Calculated properties

## AgMg2AlS4 (I-42m)
DFT (r2SCAN) results
highest mode slope: 7.9 cm-1/GPa
highest mode Gruneisen parameter: 1.16
least Gruneisen parameter of modes from 50 cm-1: -1.2
bulk modulus: 64 GPa

## Zr3GeO (No. 63)
DFT (r2SCAN) results
highest mode slope: 6.0 cm-1/GPa
highest mode Gruneisen parameter: 2.14
least Gruneisen parameter of modes from 50 cm-1: 0.9
bulk modulus: 157 GPa